Simulation summary

## Mg3Hg3Se2Te4 (P3m1)
PBEsol results
softest optical mode frequency at q = 0 (negative if unstable): 16.39 cm-1

## Ga₄Al₃P₆As (R3m)
evGW0@r2SCAN results
calculated electronic band gap: 1.85 eV

## Ga2Al3P5 (R3m), +3.6% uniaxial strain along [11-20]
GFN1-xTB (tight binding) results
V/N: 22.2 A^3/atom

## zirconium platinum sulfide (ZrPt₂S₆) (C2/m), -1.5% [010] uniaxial strain, lateral dimensions fixed
r2SCAN+D3(BJ) results
E(ε) − E(0): 2.771 meV/atom
longitudinal stress in uniaxial tension (+) or compression (−): -2.876 GPa